Calculated properties

formula; symmetry; system; theory; result
GaNb₃O₉; Pmc2₁; -; HSE06; E_f -2.51 eV/atom
TiTa₂N₃(101̄0); P6₃/mmc; -; r2SCAN; vacuum work function 3.84 eV
ordered Mg₀.₅Zn₀.₅BeTe₂; P2₁; -; r2SCAN; net magnetic moment μ 0.00 μB per atom
HfAl₄C₄; P6̄m2; element: C; r2SCAN, initial state alone; "mean initial-state C 1s core-level binding energy 282.71 eV; largest initial-state C 1s core-level shift between any two sites 2.94 eV"